At the r²SCAN level, a Ga atom (bonded to 4 O; 2.70 Å from the defect) at interstitial H (charge +1; as a hydroxyl; nearest metals Ga at 2.4 Å, Zn at 2.5 Å, Ga at 2.7 Å, Ga at 3.4 Å and Zn at 3.5 Å) in amorphous InGaZnO4 with a low mass density of 5.24 g cm⁻³ (remark: not checked against measurements; a learned potential made the glass; without the cell's charged background, about 0.2 eV higher per unit of positive charge; with the core hole its sign may differ) shows a ΔE_B(Ga 1s, initial state) with respect to the pristine-film Ga average of 0.35 eV and an initial-state Ga 1s core-level binding energy shift relative to the same atom in the defect-free structure of 0.17 eV.